| Formula | Case | Method | d_min(I_ads···H_surf), nonbonded [Å] | Largest change in I–H bond distance upon adsorption [Å] |
|---|---|---|---|---|
| HI on the Si(100)-(2×1):H surface, one H on every dimer atom | coverage 0.85 per nm², intact | r²SCAN+rVV10 | 3.44 | 0.004 |